First-principles data

tantalum disilicide (TaSi2) (P6222), 0.2 at.% excess Si / r2SCAN + transition-state theory with r2SCAN vibrations (remark: this method missed its lab check on diffusion in compounds; a lower path may exist) / E_a of Ta net-transport diffusivity (not tracer) at 300 °C, ⊥ c 4.99 eV / common logarithm of the basal-plane net-transport diffusivity (not the tracer value) of tantalum in cm²/s at 100 °C -71.4 / common logarithm of the basal-plane net-transport diffusivity (not the tracer value) of tantalum in cm²/s at 300 °C -47.9 / common logarithm of the basal-plane net-transport diffusivity (not the tracer value) of tantalum in cm²/s at 400 °C -41.4 / frequency factor D_0 for net tantalum transport perpendicular to the c axis (not tracer diffusion) 9e-05 cm²/s / activation volume for Ta diffusion perpendicular to the c axis, net transport rather than tracer -0.11 atomic volumes